Calculations on CsRbCl$_{2}$ (P-3m1) (ε$_{biax}$ = +1% in the (0001) plane) with MACE-MPA-0 (machine-learned potential) yield a cell volume per atom of 40.6 Å³/atom.
Calculations on α-MgSO$_{4}$ (ε$_{biax}$ = -0.5% in the (001) plane) with LAK (remark: doubtful) yield a direction-averaged hole mass m$_{h}$ (harmonic mean) of 2.081 m0.
Calculations on CoPt2Ni2Si4 (P3m1) (-1% uniaxial strain along [0001]) with r²SCAN yield a calculated energy band gap of 0.00 eV.
Calculations on Sn$_{2}$S$_{3}$Se (P3m1) (ε$_{biax}$ = -1% in the (0001) plane) with PBEsol+D3(BJ) yield a calculated E$_{g}$^dir of 1.239 eV.
Calculations on Zr2TiPdSi4 (Pm) (+4.5% uniaxial strain along [001]) with optB86b-vdW yield an electronic density of states near the Fermi level (within about 0.2 eV) of 0.433 states/eV per atom.
With r²SCAN, we obtain for Ni$_{2}$AuSn (Pm-3m) a formation enthalpy of -0.01 eV atom⁻¹.
Calculations on In2Ga3P5 (R3m) with SevenNet-l3i5 (machine-learned potential) yield a second-order elastic constant C$_{44}$ of 31.01 GPa.
With PBEsol, we obtain for PbGe (I-4m2) (on the lattice of SnGe) a calculated energy band gap of 0.00 eV.
Calculations on HfGe3Si2N8 (C2) with HSE06@PBE yield a calculated E$_{g}$^dir of 3.228 eV.
With optB88-vdW, we obtain for MnCo$_{3}$ (Pm-3m) (remark: doubtful) a cell volume per atom of 10.3 Å³/atom.
With PBE, we obtain for Sr$_{2}$NbTiO$_{6}$ (I4/m) a cell volume per atom of 12.9 Å³/atom.
Calculations on gamma-Si$_{3}$N$_{4}$ (Fd-3m) with GFN1-xTB (tight binding) yield an energy per atom referenced to the I-43d structure of -37.39 meV/atom.
Calculations on Cd2STe (Cm) with PBEsol yield a cell volume per atom of 29.2 Å³/atom.
Calculations on Pt$_{3}$NiAl$_{4}$ (R3) (ε$_{biax}$ = +2.4% in the (0001) plane) with PBEsol yield an a of 6.970 Å, a c-axis lattice parameter of 8.142 Å, a density of 10.94 g/cc, an average nearest-neighbour interatomic distance of 2.521 Å, a minimum first-shell distance around Pt of 2.540 Å and a distance from Pt to its farthest first-shell neighbor of 3.132 Å.
With HSEsol, we obtain for KTa3O8 (Pmmn) a calculated E$_{g}$^dir of 4.676 eV.
With LDA, we obtain for WMoO$_{4}$ (Cm) (at p = 1.5 GPa) (remark: doubtful) an electron band mass of 0.61 m0.
With GW (G0W0@PBE), we obtain for galena (PbS) a calculated E$_{g}$^dir of 0.628 eV. When it is measured, the smallest direct gap is 0.41 eV (rocksalt, 300 K, direct).
Calculations on a sheet of In2Te3 with PBEsol yield an E$_{vac}$ − E$_{F}$ of 5.34 eV.
Calculations on half-Heusler PdMnSb (F-43m) with r²SCAN yield a calculated energy band gap of 0.00 eV.
With r²SCAN, we obtain for ilmenite CdSnO3 (R-3) (remark: doubtful: it includes the strain energy of another functional's geometry) an energy per atom referenced to the C2/m structure of -115.0 meV/atom.
Calculations on CsCl-type CsBr (Pm-3m) with LDA (VWN) yield a calculated energy band gap of 3.86 eV. Measurements on it find a band gap of 7.3 eV.
With PBEsol, we obtain for a sheet of Ca$_{2}$CuO$_{2}$Br$_{2}$ (in-plane ε$_{xx}$ = ε$_{yy}$ = +0.8%) an E$_{vac}$ − E$_{F}$ of 5.58 eV.
Calculations on VWSe$_{4}$ (P-6m2) with rSCAN yield a net magnetic moment μ of 0.16 μB per atom.
Calculations on TiC$_{2}$O$_{6}$ (C2) with PBEsol (remark: doubtful) yield a direction-averaged hole mass m$_{h}$ (harmonic mean) of 2.450 m0.